Task: estimate the ωB97X-D3(BJ) result for gaseous AsFCl⁻ (singlet, anion of: chlorofluoroarsenic).
Answer: arsenic–fluorine distance 1.821 Å, arsenic–chlorine distance 2.277 Å and Cl–As–F interatomic angle 96 °